{"formula": "trigonal Ac2GeI2", "sg": "#164", "xc": "DFT-HSE06", "computed smallest direct gap [eV]": 0.84, "computed band gap with SOC [eV]": 0.75, "computed minimum vertical band gap in the presence of SOC [eV]": 0.76}
{"formula": "Ca5BiP2", "sg": "I4/mcm", "xc": "r²SCAN+rVV10", "elastic tensor component C11 [GPa]": 91.9, "elastic tensor component C12 [GPa]": 26.0, "elastic tensor component C13 [GPa]": 21.2, "elastic tensor component C33 [GPa]": 77.7, "elastic tensor component C44 [GPa]": 32.4, "elastic tensor component C66 [GPa]": 42.6}